DFT results

Crystal; Symmetry; Case; Method; Remark; Result; expt.
γ-GaSe; #160; sheet, 2 ML; r2SCAN+D3(BJ); -; "average nearest-neighbor distance ⟨d_NN⟩ 2.445 angstrom; height difference Δz between the highest and lowest atoms 12.82 angstrom; average interlayer spacing 8.068 angstrom"; -
ScInAl2O6; R3; Y substituting for Sc, 1 in 4; GGA-PBE; -; "lattice constant a 5.180 angstrom; c-axis lattice parameter 13.37 angstrom; average distance from the dopant site to its 6 nearest neighbors 2.289 angstrom; ΔV_atom/V_atom 0.623 %"; -
monoclinic MgO4Zn3; #6; neutral Va(O) defect (site 1 of 4), supercell of 32 atoms; GGA-PBEsol; -; "average outward relaxation of the first-neighbor shell around the defect -0.214 angstrom; maximum host-atom displacement Δr_max 0.250 angstrom"; -
tetragonal CaF4Mg; #123; -; GGA-PBEsol; -; mean atomic volume 11.7 Å³ per atom; -
vaesite (NiS2); -; -; revPBE; -; near-Fermi-level density of states (DOS, window half-width ≈ 0.4 eV) 0.711 states/eV per atom; -
FeB-type TiSi; Pnma; (100) surface, 12.9 Å film; GGA-PBEsol; -; "average nearest-neighbor distance ⟨d_NN⟩ 2.447 angstrom; height difference between the highest and lowest nuclei in the film 11.29 angstrom; shortest interatomic distance 2.365 angstrom"; -
cubic FHSr; #216; -; GGA-PBE; -; Γ-point frequency of the computational cell's topmost phonon branch 905.8 cm^-1; -
TiVMnCo; P4mm; (110) surface, 4.1 Å film; GGA-PBE; -; electron work function 4.30 eV; -
rhombohedral MgO6Sn2Zn; #146; -; LDA; -; "speed of sound (shear waves, polycrystal) 3.398 km/s; Debye temperature from elastic constants 506.1 K"; -
tetragonal Na4S4Sn; #114; -; GGA-PBEsol; -; mean atomic volume 23.4 Å³ per atom; -
B20 NiSi; P213; (001) surface, 8.9 Å film; GGA-PBEsol; -; electron work function 4.80 eV; NiSi (Pnma): work function 4.82 eV
monoclinic S6ScTa; #6; neutral Va(Sc) defect, supercell of 32 atoms; LDA; -; calculated HOMO-LUMO gap 0.000 eV; -
hexagonal GeSn; #186; (10-10)-oriented surface, 3.7 Å thick hydrogen-passivated film; r²SCAN; -; γ (relative to bulk and molecular H2) 0.345 J m-2; -
NbSnPtSe5S; -; sheet; optB88-vdW; -; alloy formation energy referenced to the corresponding NbSnPtS6 and NbSnPtSe6 sheets -8.509 meV per atom; -
rhombohedral ORb2; #166; -; GGA-PBE; -; "lattice constant a 4.272 angstrom; c-axis lattice parameter 19.77 angstrom; D_calc 2.981 g/cc; average nearest-neighbor distance ⟨d_NN⟩ 2.789 angstrom; shortest interatomic distance 2.789 angstrom"; ORb2 (Fm-3m): density 4 g/cm³
orthorhombic Hf2KLaO6; #44; (100)-oriented surface, film 8.8 angstroms in thickness; r²SCAN; doubtful: the cells may differ in a second way, such as a distortion that only some of them made, so their differences needn't come from the stated change; VBM depth below vacuum 6.39 eV; -
orthorhombic N2TaW; #25; neutral Va(N) defect (next to 4 Ta and 2 W), 32-atom cell, μ_i = μ_i(pure element); PET-MAD-S 1.6 (machine-learned potential); -; formation energy E_f 1.77 eV; -
monoclinic AlGaO3; -; (001)-oriented surface, film 11.2 angstroms in thickness; HSE06@PBE; -; VBM depth below vacuum 8.37 eV; -
purple plague (Al2Au); -; (111)-oriented surface, film 13.9 angstroms in thickness; LDA; -; surface energy per unit area 1.26 J m-2; -
rhombohedral Li2MgMn3O8; #166; -; r²SCAN; -; "calculated largest eigenvalue gap in the neighborhood of the Fermi level 1.972 eV; calculated HOMO-LUMO gap 1.972 eV"; -
cotunnite-type CaH2; #62; -; SCAN; -; calculated band-gap energy 3.45 eV; -
delta2-MoN; -; (10-10)-oriented surface, film 5.0 angstroms in thickness; GGA-PBEsol; -; electron work function 5.06 eV; MoN (phase not stated): work function 5.33 eV (capacitor top electrode material)
monoclinic Ga3O6Sc; #8; neutral Va(Ga) defect (site 1 of 3), supercell of 30 atoms; LDA; -; "calculated largest eigenvalue gap in the neighborhood of the Fermi level 2.336 eV; calculated HOMO-LUMO gap 0.000 eV"; -
Li2CuO2; Immm; (010) surface, 5.6 Å film; r²SCAN; -; calculated band-gap energy 0.82 eV; -